| compound | space group | system | expt. | method | remark | top zone-centre optical mode [cm-1] |
|---|---|---|---|---|---|---|
| La4AsTe3 | Cmmm | - | - | PET-MAD-S 1.6 (machine-learned potential) | without LO-TO splitting | 157 |
| PbRhO3 | P63/mmc | - | - | DFT-PBEsol | without LO-TO splitting | 628 |
| C6H18B3Cl6N3Pb3 | R3c | - | - | rVV10 | without LO-TO splitting | 3397 |
| CsKSb3 | Fmmm | - | - | DFT-PBEsol | without LO-TO splitting | 185 |
| HgCd2S2Se | P3m1 | - | - | DFT (r2SCAN) | without LO-TO splitting | 282 |
| TaVNi12Ga2 | I4/mmm | - | - | MACE-MPA-0 (machine-learned potential) | without LO-TO splitting | 266 |
| Cd6S4SeTe | P3m1 | - | - | PET-OMat-S (machine-learned potential) | without LO-TO splitting | 275 |
| Cu3PS4 | P-43m | - | Cu3PS4 (Pmn21): highest zone-centre phonon 539 cm⁻¹ (298 K, A' mode, IR and Raman) | vdW-DF-cx | without LO-TO splitting | 422 |
| TiFeSn | P63/mmc | - | - | PET-OMat-S (machine-learned potential) | without LO-TO splitting | 274 |
| NaPdSb | P63/mmc | - | - | PET-OMat-S (machine-learned potential) | without LO-TO splitting | 231 |
| Sc3InN4 | Pm-3m | +2% biaxial strain in the (001) plane | - | DFT-PBEsol | without LO-TO splitting | 551 |
| tetragonal CHN | - | - | - | rVV10 | without LO-TO splitting | 3138 |
| Fe2Co3PtNi2 | Pmm2 | - | - | DFT-PBEsol | without LO-TO splitting | 277 |
| MgGa2GeN4 | Pmm2 | - | - | DFT-PBEsol | without LO-TO splitting | 755 |
| K2CAs2 | C2/m | - | - | DFT-PBEsol | without LO-TO splitting | 1104 |
| LiAuZn2Ge | I4mm | - | - | PET-OMat-S (machine-learned potential) | without LO-TO splitting | 217 |
| PtGe3SSe3 | Cm | - | - | PET-OMat-S (machine-learned potential) | without LO-TO splitting | 248 |
| B4N2PBi | Cm | - | - | PET-OMat-S (machine-learned potential) | without LO-TO splitting | 1225 |
| Gd3Si7 | Cmmm | - | - | DFT-PBEsol | without LO-TO splitting | 430 |
| Y3Co3In | Cmcm | - | - | MACE-MPA-0 (machine-learned potential) | without LO-TO splitting | 231 |
| Zr4IrZn3 | Pmmm | - | - | DFT-PBEsol | without LO-TO splitting | 249 |
| La2LuNi9 | R-3m | - | - | SevenNet-0 (machine-learned potential) | without LO-TO splitting | 290 |
| MgTiGa2 | P4/mmm | - | - | hybrid DFT (HSE06) | without LO-TO splitting | 327 |
| RbTl3I4 | Cmmm | - | - | AM05 | without LO-TO splitting | 79 |